CuMnAu2O6 (C2/c)
functional: r2SCAN+U
average volume per atom: 12 Å³ per atom

CdAlNpO6 (P-31c)
functional: r2SCAN meta-GGA
ab-plane hole mass: 1.3 m_0
hole effective mass along [001]: 3.1 m_0

CaAu2GaGe (P4/nmm)
functional: r2SCAN meta-GGA
ρ × λ (worst axis): 15.3 ×10⁻¹⁶ Ω m²

IrTeSe4 (C2/m), Mössbauer hyperfine parameters of 193Ir
functional: r2SCAN+rVV10
Ir IS vs. Ir metal: -0.84 mm/s

Mn2Al13 (P-1)
functional: r2SCAN meta-GGA
intraband plasma frequency: 3.25 eV
Fermi velocity vF (rms): 4.15 ×10⁵ m/s
resistivity–mean free path product (ρλ): 21.0 ×10⁻¹⁶ Ω m²
minimum unscreened plasma frequency: 2.87 eV
maximum plasma frequency: 3.65 eV
product of resistivity and electron mean free path along the most favourable axis: 17.1 ×10⁻¹⁶ Ω m²

CaIrB (P-6m2), Mössbauer hyperfine parameters of 193Ir
functional: r2SCAN meta-GGA
Ir IS vs. Ir metal: 2.33 mm/s

C5H11Cl2O3V (P-1)
functional: r2SCAN+rVV10
formation energy relative to the convex hull: 144 meV/atom
cohesive energy per atom: 4.29 eV per atom
theoretical density: 1.81 g/cm³

MgAg2Ga2 (C2/m)
functional: r2SCAN meta-GGA
intraband plasma frequency: 7.28 eV
Fermi velocity vF (rms): 10.9 ×10⁵ m/s
resistivity–mean free path product (ρλ): 10.6 ×10⁻¹⁶ Ω m²
minimum unscreened plasma frequency: 6.23 eV
maximum plasma frequency: 8.17 eV
product of resistivity and electron mean free path along the most favourable axis: 8.72 ×10⁻¹⁶ Ω m²

BaMgAu2Ga2 (P-3m1)
functional: r2SCAN meta-GGA
barium 5p occupation number per atom: 6.0
occupied Ba 5p band centre relative to EF: -13.90 eV
gold 5d occupation number per atom: 9.6
occupied Au 5d band centre relative to EF: -5.08 eV
gallium 4s occupation number per atom: 1.6
occupied Ga 4s band centre relative to EF: -6.30 eV

Sc5IrPd4 (P4/mmm), Mössbauer hyperfine parameters of 193Ir
functional: r2SCAN meta-GGA
Ir IS vs. Ir metal: 1.37 mm/s

NiRhAuSn (F-43m)
functional: r2SCAN meta-GGA
D(EF): 0.65 per eV per atom

Bi9Sb (Cm)
functional: r2SCAN+rVV10
elastic constant C44: 10.0 GPa
elastic constant C55: 17.8 GPa
elastic constant C66: 30.9 GPa
elastic constant C15: -6.5 GPa
elastic constant C25: 0.3 GPa
elastic constant C35: -17.4 GPa